First-principles data

When an In atom (neighbours O at 2.07, 2.16, 2.19, 2.21 and 2.24 Å; nearest metal Zn at 2.93 Å; 2.05 Å from the defect) at an O vacancy (charge +1; the missing O was bonded to 1 In and 3 Zn; nearest metals Zn at 1.6 Å, In at 2.1 Å, Zn at 2.1 Å, Zn at 2.5 Å and Zn at 3.1 Å) in amorphous ternary oxide containing indium and zinc in a mole ratio of 1 to 3 is calculated with HSE06 on r²SCAN geometries (remark: a learned potential made the glass; it may ionize in a larger cell; this form is never the stable one in HSE06), the net s spin on the atom (in its PAW sphere) is 0.011 electrons, the net p spin on the atom (in its PAW sphere) is 0.003 electrons and the net d spin on the atom (in its PAW sphere) is 0.002 electrons.
We ran LAK on r²SCAN geometries on an In atom (neighbours O at 2.06, 2.10, 2.11, 2.15 and 2.41 Å; nearest metal In at 3.09 Å; 2.15 Å from the defect) at an O vacancy (charge +1; the missing O was bonded to 3 In; nearest metals In at 2.1 Å, In at 2.3 Å, In at 2.5 Å, Ga at 3.2 Å and Zn at 3.6 Å) in amorphous InGaZnO4 of low density (4.75 g/cm³) (remark: a learned potential made the glass; it may ionize in a larger cell; this form is never the stable one in HSE06) and found that its net s spin on the atom (in its PAW sphere) is 0.024 electrons, its net p spin on the atom (in its PAW sphere) is 0.010 electrons and its net d spin on the atom (in its PAW sphere) is 0.003 electrons.
We ran LAK on r²SCAN geometries on a Zn atom (neighbours O at 1.88, 1.91, 1.95 and 2.32 Å; nearest metal Ga at 2.95 Å; 4.86 Å from the defect) at an O vacancy holding one H (charge 0; as H on metal; the missing O was bonded to 1 Ga and 3 Zn; nearest metals Ga at 1.8 Å, Zn at 2.0 Å, Zn at 2.0 Å, Zn at 2.6 Å and In at 3.3 Å) in amorphous indium gallium zinc oxide with an atomic ratio of In:Ga:Zn = 1:3:6 (remark: a learned potential made the glass; this form is never the stable one in HSE06) and found that its net s spin on the atom (in its PAW sphere) is 0.002 electrons, its net p spin on the atom (in its PAW sphere) is 0.002 electrons and its net d spin on the atom (in its PAW sphere) is 0.000 electrons.
We ran r²SCAN on a Ga atom (neighbours O at 1.83, 1.91, 1.92 and 1.95 Å; nearest metal Zn at 2.78 Å; 1.81 Å from the defect) at an O vacancy (charge +1; the missing O was bonded to 2 Ga and 2 Zn; nearest metals Ga at 1.8 Å, Ga at 1.8 Å, Zn at 2.3 Å, Zn at 2.4 Å and Zn at 3.5 Å) in amorphous ternary oxide containing gallium and zinc in a mole ratio of 1 to 1 (remark: a learned potential made the glass; this form is never the stable one in HSE06) and found that its net s spin on the atom (in its PAW sphere) is 0.010 electrons, its net p spin on the atom (in its PAW sphere) is 0.010 electrons and its net d spin on the atom (in its PAW sphere) is 0.007 electrons.
We ran r²SCAN on an In atom (neighbours O at 2.08, 2.12, 2.13, 2.18 and 2.20 Å; nearest metal Zn at 3.04 Å; 4.82 Å from the defect) at an O vacancy (charge +1; the missing O was bonded to 2 In and 2 Zn; nearest metals In at 2.0 Å, Zn at 2.1 Å, In at 2.2 Å, Zn at 2.6 Å and Ga at 3.6 Å) in amorphous indium gallium zinc oxide with an atomic ratio of In:Ga:Zn = 5:1:6 (remark: a learned potential made the glass; this form is never the stable one in HSE06) and found that its net s spin on the atom (in its PAW sphere) is 0.001 electrons, its net p spin on the atom (in its PAW sphere) is 0.001 electrons and its net d spin on the atom (in its PAW sphere) is 0.000 electrons.
When an O atom (neighbours Zn at 1.97 Å (which has 4 O), Zn at 2.04 Å (4 O), In at 2.11 Å (5 O), Zn at 2.18 Å (4 O); H at 2.18 Å; 2.18 Å from the defect) at interstitial H (charge 0; as H on metal; nearest metals Zn at 1.6 Å, Zn at 1.8 Å, In at 2.7 Å, Zn at 2.9 Å and Zn at 2.9 Å) in amorphous ternary oxide containing indium and zinc in a mole ratio of 1 to 5 is calculated with LAK on r²SCAN geometries (remark: a learned potential made the glass; the structure isn't a minimum in HSE06; this form is never the stable one in HSE06), the net s spin on the atom (in its PAW sphere) is 0.006 electrons and the net p spin on the atom (in its PAW sphere) is 0.126 electrons.
When a Zn atom (neighbours O at 1.97, 1.99, 2.00 and 2.02 Å; nearest metal Zn at 2.80 Å; 4.6 Å from the defect) at an O vacancy (charge +1; the missing O was bonded to 1 Ga and 2 Zn; nearest metals Ga at 1.7 Å, Zn at 1.9 Å, Zn at 2.8 Å, Ga at 3.3 Å and Zn at 3.4 Å) in amorphous In-Ga-Zn oxide (In:Ga:Zn = 1:1:4) is calculated with LAK on r²SCAN geometries (remark: a learned potential made the glass; this form is never the stable one in HSE06), the net s spin on the atom (in its PAW sphere) is 0.001 electrons, the net p spin on the atom (in its PAW sphere) is 0.001 electrons and the net d spin on the atom (in its PAW sphere) is 0.001 electrons.
We ran LAK on r²SCAN geometries on an O atom (neighbours Ga at 1.89 Å (which has 4 O), Ga at 1.95 Å (3 O), Ga at 2.02 Å (5 O); 2.61 Å from the defect) at an O vacancy (charge +1; the missing O was bonded to 3 Ga; nearest metals Ga at 1.8 Å, Ga at 2.2 Å, Ga at 2.2 Å, Ga at 2.7 Å and Ga at 3.4 Å) in amorphous ternary oxide containing indium and gallium in a mole ratio of 1 to 5 (remark: a learned potential made the glass; this form is never the stable one in HSE06) and found that its net s spin on the atom (in its PAW sphere) is 0.008 electrons and its net p spin on the atom (in its PAW sphere) is 0.050 electrons.
When a Ga atom (neighbours O at 1.84, 1.85 and 1.90 Å; H at 1.63 Å; nearest metal Ga at 3.12 Å; 1.63 Å from the defect) at an O vacancy holding one H (charge 0; as H on metal; the missing O was bonded to 3 Ga; nearest metals Ga at 1.6 Å, Ga at 1.9 Å, Ga at 2.1 Å, Ga at 3.6 Å and Ga at 3.6 Å) in amorphous Ga-Zn oxide (Ga:Zn = 2:1) is calculated with HSE06 on r²SCAN geometries (remark: a learned potential made the glass; this form is never the stable one in HSE06), the net s spin on the atom (in its PAW sphere) is 0.031 electrons, the net p spin on the atom (in its PAW sphere) is 0.039 electrons and the net d spin on the atom (in its PAW sphere) is 0.008 electrons.
We ran r²SCAN on an H atom (neighbours In at 2.01 Å (which has 5 O), In at 2.18 Å (5 O); nearest O at 1.86 and 2.15 Å) with the most spin in its sphere at interstitial H (charge 0; as H on metal; nearest metals In at 2.0 Å, In at 2.2 Å, Ga at 2.3 Å, In at 2.5 Å and In at 3.3 Å) in amorphous indium gallium zinc oxide with an atomic ratio of In:Ga:Zn = 4:2:3 (remark: a learned potential made the glass; this form is never the stable one in HSE06) and found that its net s spin on the atom (in its PAW sphere) is 0.239 electrons.
When a Ga atom (neighbours O at 1.82, 1.92 and 1.96 Å; nearest metal Zn at 3.07 Å; 1.81 Å from the defect) with the most spin in its sphere at an O vacancy holding one H (charge 0; as H on metal; the missing O was bonded to 1 In, 1 Ga and 1 Zn; nearest metals Zn at 1.8 Å, Ga at 1.8 Å, In at 2.5 Å, Ga at 3.1 Å and Zn at 3.2 Å) in amorphous indium gallium zinc oxide with an atomic ratio of In:Ga:Zn = 1:3:2 is calculated with LAK on r²SCAN geometries (remark: a learned potential made the glass; this form is never the stable one in HSE06), the net s spin on the atom (in its PAW sphere) is 0.149 electrons, the net p spin on the atom (in its PAW sphere) is 0.113 electrons and the net d spin on the atom (in its PAW sphere) is 0.003 electrons.
We ran HSE06 on r²SCAN geometries on a Ga atom (neighbours O at 1.86, 1.87, 1.88 and 1.88 Å; nearest metal Ga at 3.18 Å; 4.46 Å from the defect) at an O vacancy (charge +1; the missing O was bonded to 3 Ga; nearest metals Ga at 1.7 Å, Ga at 2.0 Å, Ga at 2.8 Å, Ga at 3.1 Å and Ga at 3.4 Å) in a-Ga2O3 (remark: a learned potential made the glass; it may ionize in a larger cell; this form is never the stable one in HSE06) and found that its net s spin on the atom (in its PAW sphere) is 0.006 electrons, its net p spin on the atom (in its PAW sphere) is 0.002 electrons and its net d spin on the atom (in its PAW sphere) is 0.000 electrons.
When an O atom (neighbours Ga at 1.85 Å (which has 3 O), Ga at 1.85 Å (4 O), Zn at 1.94 Å (3 O); 2.44 Å from the defect) at an O vacancy (charge +1; the missing O was bonded to 3 Ga and 1 Zn; nearest metals Ga at 1.6 Å, Zn at 2.2 Å, Ga at 2.5 Å, Ga at 2.5 Å and Ga at 3.2 Å) in amorphous Ga-Zn oxide (Ga:Zn = 5:1) is calculated with HSE06 on r²SCAN geometries (remark: a learned potential made the glass; this form is never the stable one in HSE06), the net s spin on the atom (in its PAW sphere) is 0.009 electrons and the net p spin on the atom (in its PAW sphere) is 0.053 electrons.
When a Ga atom (neighbours O at 1.83, 1.83, 1.84 and 1.87 Å; nearest metal Ga at 3.00 Å; 4.42 Å from the defect) at an O vacancy (charge +1; the missing O was bonded to 1 In and 2 Ga; nearest metals In at 1.2 Å, Ga at 2.6 Å, Ga at 3.1 Å, Ga at 3.3 Å and Zn at 3.4 Å) in amorphous indium gallium zinc oxide with an atomic ratio of In:Ga:Zn = 1:4:1 is calculated with LAK on r²SCAN geometries (remark: a learned potential made the glass; this form is never the stable one in HSE06), the net s spin on the atom (in its PAW sphere) is 0.001 electrons, the net p spin on the atom (in its PAW sphere) is 0.001 electrons and the net d spin on the atom (in its PAW sphere) is 0.000 electrons.
When an O atom (neighbours Zn at 1.98 Å (which has 5 O), Zn at 2.03 Å (3 O), Ga at 2.05 Å (5 O), In at 2.09 Å (4 O); 2.38 Å from the defect) at an O vacancy holding one H (charge 0; as H on metal; the missing O was bonded to 1 In and 2 Zn; nearest metals In at 1.6 Å, Zn at 2.2 Å, Zn at 2.4 Å, Zn at 3.1 Å and Ga at 3.4 Å) in amorphous indium gallium zinc oxide with an atomic ratio of In:Ga:Zn = 1:1:2 is calculated with HSE06 on r²SCAN geometries (remark: a learned potential made the glass; it may ionize in a larger cell; this form is never the stable one in HSE06), the net s spin on the atom (in its PAW sphere) is 0.006 electrons and the net p spin on the atom (in its PAW sphere) is 0.081 electrons.
We ran r²SCAN on a Zn atom (neighbours O at 1.95, 1.98, 2.04 and 2.09 Å; nearest metal Zn at 2.92 Å; 3.44 Å from the defect) at an O vacancy holding one H (charge 0; as H on metal; the missing O was bonded to 1 In, 1 Ga and 1 Zn; nearest metals Ga at 1.8 Å, Zn at 1.9 Å, In at 2.7 Å, Zn at 3.0 Å and Zn at 3.3 Å) in amorphous In-Ga-Zn oxide (In:Ga:Zn = 2:1:2) (remark: a learned potential made the glass; it may ionize in a larger cell; this form is never the stable one in HSE06) and found that its net s spin on the atom (in its PAW sphere) is 0.006 electrons, its net p spin on the atom (in its PAW sphere) is 0.003 electrons and its net d spin on the atom (in its PAW sphere) is 0.003 electrons.
When an In atom (neighbours O at 2.12, 2.14, 2.18, 2.23, 2.31 and 2.32 Å; nearest metal Zn at 3.00 Å; 4.84 Å from the defect) at an O vacancy (charge +1; the missing O was bonded to 2 In and 2 Zn; nearest metals In at 2.0 Å, Zn at 2.3 Å, Zn at 2.5 Å, In at 2.7 Å and Zn at 3.2 Å) in amorphous In-Zn oxide (In:Zn = 1:2) is calculated with r²SCAN (remark: a learned potential made the glass; it may ionize in a larger cell; this form is never the stable one in HSE06), the net s spin on the atom (in its PAW sphere) is 0.002 electrons, the net p spin on the atom (in its PAW sphere) is 0.000 electrons and the net d spin on the atom (in its PAW sphere) is 0.001 electrons.
When an In atom (neighbours O at 2.08, 2.10, 2.13 and 2.20 Å; nearest metal Ga at 3.16 Å; 2.15 Å from the defect) at an O vacancy (charge +1; the missing O was bonded to 1 In and 2 Ga; nearest metals Ga at 1.7 Å, In at 2.1 Å, Ga at 2.5 Å, In at 3.1 Å and Ga at 3.6 Å) in amorphous ternary oxide containing indium and gallium in a mole ratio of 1 to 2 is calculated with LAK on r²SCAN geometries (remark: a learned potential made the glass; this form is never the stable one in HSE06), the net s spin on the atom (in its PAW sphere) is 0.047 electrons, the net p spin on the atom (in its PAW sphere) is 0.046 electrons and the net d spin on the atom (in its PAW sphere) is 0.009 electrons.
When an O atom (neighbours Ga at 1.85 Å (which has 4 O), Zn at 1.94 Å (4 O), In at 2.21 Å (6 O); H at 2.11 Å; 2.11 Å from the defect) at interstitial H (charge 0; as H on metal; nearest metals Zn at 1.8 Å, Ga at 2.2 Å, In at 3.2 Å, In at 3.3 Å and Ga at 3.3 Å) in amorphous indium gallium zinc oxide with an atomic ratio of In:Ga:Zn = 1:2:1 is calculated with HSE06 on r²SCAN geometries (remark: a learned potential made the glass; the structure isn't a minimum in HSE06; this form is never the stable one in HSE06), the net s spin on the atom (in its PAW sphere) is 0.010 electrons and the net p spin on the atom (in its PAW sphere) is 0.176 electrons.
We ran HSE06 on r²SCAN geometries on an O atom (neighbours Zn at 1.96 Å (which has 5 O), Zn at 1.96 Å (4 O), In at 2.18 Å (6 O), In at 2.33 Å (5 O); 2.32 Å from the defect) at interstitial H (charge 0; as H on metal; nearest metals Zn at 1.7 Å, In at 2.1 Å, Zn at 2.6 Å, In at 2.8 Å and In at 3.0 Å) in amorphous In-Ga-Zn oxide (In:Ga:Zn = 2:1:1) (remark: a learned potential made the glass; the structure isn't a minimum in HSE06; this form is never the stable one in HSE06) and found that its net s spin on the atom (in its PAW sphere) is 0.005 electrons and its net p spin on the atom (in its PAW sphere) is 0.137 electrons.
When a Zn atom (neighbours O at 1.94, 1.96, 1.99 and 2.11 Å; nearest metal Zn at 2.89 Å; 3.43 Å from the defect) at interstitial H (charge 0; as H on metal; nearest metals Zn at 1.7 Å, Zn at 1.7 Å, Ga at 2.9 Å, Zn at 3.0 Å and Zn at 3.1 Å) in amorphous ternary oxide containing gallium and zinc in a mole ratio of 1 to 5 is calculated with r²SCAN (remark: a learned potential made the glass; the structure isn't a minimum in HSE06; this form is never the stable one in HSE06), the net s spin on the atom (in its PAW sphere) is -0.002 electrons, the net p spin on the atom (in its PAW sphere) is -0.001 electrons and the net d spin on the atom (in its PAW sphere) is 0.008 electrons.
We ran LAK on r²SCAN geometries on a Zn atom (neighbours O at 1.85, 1.88 and 1.93 Å; nearest metal Ga at 2.78 Å; 2.17 Å from the defect) at an O vacancy (charge +1; the missing O was bonded to 1 In and 2 Zn; nearest metals In at 2.0 Å, Zn at 2.1 Å, Zn at 2.2 Å, In at 3.3 Å and Ga at 3.5 Å) in amorphous indium gallium zinc oxide with an atomic ratio of In:Ga:Zn = 3:1:2 (remark: a learned potential made the glass; this form is never the stable one in HSE06) and found that its net s spin on the atom (in its PAW sphere) is 0.001 electrons, its net p spin on the atom (in its PAW sphere) is 0.010 electrons and its net d spin on the atom (in its PAW sphere) is 0.012 electrons.
We ran r²SCAN on an In atom (neighbours O at 2.02, 2.07 and 2.16 Å; nearest metal In at 3.12 Å; 2.83 Å from the defect) with the most spin in its sphere at interstitial H (charge 0; as a hydroxyl; nearest metals Ga at 2.4 Å, Ga at 2.6 Å, In at 2.7 Å, In at 2.8 Å and Ga at 2.8 Å) in amorphous ternary oxide containing indium and gallium in a mole ratio of 1 to 1 (remark: a learned potential made the glass; this form is never the stable one in HSE06) and found that its net s spin on the atom (in its PAW sphere) is 0.149 electrons, its net p spin on the atom (in its PAW sphere) is 0.113 electrons and its net d spin on the atom (in its PAW sphere) is 0.001 electrons.
When an H atom (neighbours Zn at 1.70 Å (which has 3 O), In at 2.02 Å (4 O), In at 2.32 Å (5 O); nearest O at 2.72 and 2.92 Å) at an O vacancy holding one H (charge 0; as H on metal; the missing O was bonded to 2 In and 1 Zn; nearest metals Zn at 1.8 Å, In at 2.1 Å, In at 2.3 Å, In at 3.4 Å and Zn at 3.4 Å) in amorphous indium gallium zinc oxide with an atomic ratio of In:Ga:Zn = 2:1:3 is calculated with HSE06 on r²SCAN geometries (remark: a learned potential made the glass; it may ionize in a larger cell; this form is never the stable one in HSE06), the net s spin on the atom (in its PAW sphere) is 0.023 electrons.